Computed values

- ordered Sn₀.₂₅Si₀.₇₅O₂ (Cmmm), N(O) (next to 2 Si and 1 Sn), 12.5% N-doped: GGA-PBE total magnetization of the cell 1 μB, largest single-site spin moment (m_max) 0.268 μB
- ordered AlP₀.₄As₀.₆ (R3m), Al(P)[0] (site 2 of 2), cell size N_atoms = 70: r2SCAN meta-GGA total magnetization of the cell 2 μB, largest single-site spin moment (m_max) 0.255 μB
- Cd2SnGeO6 (R3), Bi substituting for Ge, 1 in 4: GGA-PBE (remark: doubtful) total magnetization of the cell 0.481 μB, largest single-site spin moment (m_max) 0.049 μB
- HfSSe (P3m1), Cuᵢ[0], cell size N_atoms = 27: GGA-PBE (remark: doubtful) total magnetization of the cell 0.000 μB, largest single-site spin moment (m_max) 0.000 μB
- Ge5Si7 (P3m1), neutral Si vacancy (site 6 of 7), 36-atom cell: GGA-PBEsol (remark: doubtful: the moment doesn't fit the electron count, so bands are partly filled on this k-mesh) total magnetization of the cell 0.586 μB, largest single-site spin moment (m_max) 0.066 μB
- rock-salt BrLi, Va(Br)[0], cell size N_atoms = 54: GGA-PBE total magnetization of the cell 1 μB, largest single-site spin moment (m_max) 0.024 μB
- W3MoS4Se4 (Pmm2), neutral W vacancy (site 1 of 3), 24-atom cell: rev-vdW-DF2 (remark: doubtful: the moment doesn't fit the electron count, so bands are partly filled on this k-mesh) total magnetization of the cell 1.208 μB, largest single-site spin moment (m_max) 0.255 μB
- CrCuS₂ (R3m), Va(Cr)[0], 28-atom supercell at +3% (0001) epitaxial strain: GGA-PBEsol (remark: doubtful: the moment doesn't fit the electron count, so bands are partly filled on this k-mesh) total magnetization of the cell 15.15 μB, largest single-site spin moment (m_max) 2.680 μB
- K₃P (P6₃/mmc), Va(K)[0] (9-fold site), cell size N_atoms = 24: GGA-PBE (remark: doubtful) total magnetization of the cell 0.999 μB
- moissanite-6H (CSi), Cuᵢ[0], cell size N_atoms = 48: WC (remark: doubtful) total magnetization of the cell 0.225 μB, largest single-site spin moment (m_max) 0.011 μB
- MgSnO2 (Pm), In substituting for Sn (site 2 of 3), 1 in 6: rev-vdW-DF2 (remark: doubtful: the moment doesn't fit the electron count, so bands are partly filled on this k-mesh) total magnetization of the cell 0.714 μB, largest single-site spin moment (m_max) 0.150 μB
- α-N₄Si₃, B(Si) (site 2 of 2), 1 of 12 replaced: SCAN (remark: doubtful: the moment doesn't fit the electron count, so bands are partly filled on this k-mesh) total magnetization of the cell 0.500 μB, largest single-site spin moment (m_max) 0.083 μB
- ordered In₀.₂₅Ga₀.₇₅Se₀.₆₂₅S₀.₃₇₅ (P3m1), Cd(Ga) (site 2 of 6), 16.7% Cd-doped: PBE+D3(BJ) (remark: doubtful) total magnetization of the cell 0.218 μB, largest single-site spin moment (m_max) 0.125 μB
- bixbyite In₂O₃ (Ia3̄), Cd(In) (site 2 of 2), 1 of 16 replaced: GGA-PBEsol total magnetization of the cell 0.999 μB, largest single-site spin moment (m_max) 0.091 μB
- S₂Se₂SnZr (Pm), P(Se) (next to 2 Sn and 1 Zr), 1 of 8 replaced: PBE+D3(BJ) (remark: doubtful) total magnetization of the cell 0.405 μB, largest single-site spin moment (m_max) 0.104 μB
- ordered Ge₀.₅Si₂.₅N₄ (I4̄), Va(N)[0] (next to 1 Ge and 2 Si), cell size N_atoms = 28: r2SCAN meta-GGA total magnetization of the cell 1 μB, largest single-site spin moment (m_max) 0.178 μB
- ordered W₀.₂₅Mo₀.₇₅Se₀.₅Te₁.₅ (P3m1), Sb(W), 1 of 4 replaced: DFT-LDA (remark: doubtful) total magnetization of the cell 0.998 μB
- AlPS4 (I222), I substituting for S, 6.25% I: rev-vdW-DF2 (remark: doubtful) total magnetization of the cell 0.333 μB, largest single-site spin moment (m_max) 0.071 μB
- CeOPRu (P4/nmm), N(O), 12.5% N-doped: GGA-PBEsol (remark: doubtful) total magnetization of the cell 3.32 μB
- Al4SiO8 (C2/m), N substituting for O (next to 4 Al), 6.25% N: GGA-PBE total magnetization of the cell 1 μB
- ordered GeSn₁.₅Si₀.₅N₄ (Pm), C(N) (site 3 of 8), 6.25% C-doped: r2SCAN meta-GGA total magnetization of the cell 0.999 μB, largest single-site spin moment (m_max) 0.422 μB
- ordered Sc₀.₂₅In₀.₂₅Al₀.₅N (I4̄), Cd(Al) (site 1 of 2), 25% Cd-doped, under -1% (001) epitaxial strain: GGA-PBEsol total magnetization of the cell 0.992 μB, largest single-site spin moment (m_max) 0.148 μB
- ordered W₀.₂₅Mo₀.₇₅S₂ (Pmm2), Moᵢ[0], cell size N_atoms = 24: GGA-PBE (remark: doubtful) total magnetization of the cell 0.186 μB, largest single-site spin moment (m_max) 0.078 μB
- NiO (R3̄m), Cd(Ni), 1 of 14 replaced: rSCAN total magnetization of the cell 2 μB, largest single-site spin moment (m_max) 1.551 μB